Simulation summary

Formula, Space group, Theory, Computed energy gap [eV]
monoclinic Cr₂S₄Tc, "C2/m, No. 12", hybrid DFT (HSE06), 0.85
monoclinic GeO₅Sc₂, "P2₁/c, No. 14", hybrid DFT (HSE06), 5.85